First-principles data

HgSnNP (P3m1) / DFT-PBEsol (remark: doubtful: it includes the strain energy of another functional's geometry) / E_form 0.32 eV/atom
BiS₂Sb₃Te₄ (Cm), (010)-oriented surface, 8.3 Å film / HSE03 / computed smallest direct gap 1.375 eV
rutile iron difluoride, neutral point defect V_F, 24-atom cell, F-rich / DFT-PBEsol / defect formation enthalpy ΔHf 5.11 eV
N₃NbTi₂ (C2/m), (100)-oriented surface, 12.9 Å film / DFT-PBE / surface energy per unit area 1.20 J/m²
Al₂As₅Ga₃ (R3m), (112̄0)-oriented surface, 6.1 Å film / DFT-PBE / average nearest-neighbour interatomic distance 2.472 Å / slab thickness between the outermost nuclei 4.555 Å / minimum distance between any two atoms 2.447 Å
beta′-MoO3 (P21/c), neutral H interstitial, 32-atom cell / DFT-PBEsol / computed HOMO-LUMO energy gap ΔEHL 0.000 eV
diamond cubic Si (Fd-3m), (111) surface, 6.3 Å film, hydrogen-capped / DFT-r2SCAN / slab thickness between the outermost non-H nuclei 3.869 Å / smallest separation between two non-hydrogen atoms 2.347 Å
Au₄In₃Sn (Pmm2), point defect Ag_Au (next to 2 Au, 3 In and 4 Sn), 6.25% Ag / PW91 / density of electronic states g(E) within roughly 0.4 eV on either side of the Fermi level 0.344 states/eV per atom
2H-TaS2 (P63/mmc), sheet, 1 layer / DFT-r2SCAN / density of electronic states g(E) within roughly 0.2 eV on either side of the Fermi level 0.724 states/eV per atom
Co₃Ru (P6₃/mmc), (0001)-oriented surface, 8.0 Å film / DFT-PBEsol / average nearest-neighbour interatomic distance 2.438 Å / slab thickness between the outermost nuclei 5.992 Å / minimum distance between any two atoms 2.430 Å
PdZnAl, (110) film, about 8 Å thick, with Ag for the outermost Zn / DFT-PBEsol / average nearest-neighbour interatomic distance 2.512 Å / thickness d from the bottommost to the topmost atom 6.563 Å / shortest interatomic distance between a substituted site and the remainder of the film 2.643 Å
MoS₂Te₂W (Cm), point defect Sb_Mo, 1 in 6 / rVV10 / substitutional energy 4.16 eV
S₅TeZn₆ (Cm), point defect In_Zn (site 5 of 6), 1 in 12 / PET-OMat-S (machine-learned potential) / substitutional energy 1.20 eV
Si₈Ti₃W (Pm), point defect Sn_Si (next to 4 Si and 4 Ti), 1 in 32 / RPBE / density of electronic states g(E) within roughly 0.4 eV on either side of the Fermi level 0.416 states/eV per atom
Al₃Ga₃N₄P₂ (Cm), point defect Sb_P (next to 3 Al and 1 Ga), 1 in 6 / DFT-PBEsol / cell parameter a 5.848 Å / lattice parameter b 10.26 Å / length of lattice vector c 5.476 Å / average bond length at the dopant site (4 nearest neighbors) 2.533 Å / change in average atomic volume 2.054 %
strontium digermanide (SrGe₂) (P3̄m1), (112̄0)-oriented surface, 4.1 Å film / DFT-HSE06 / ionization potential 3.85 eV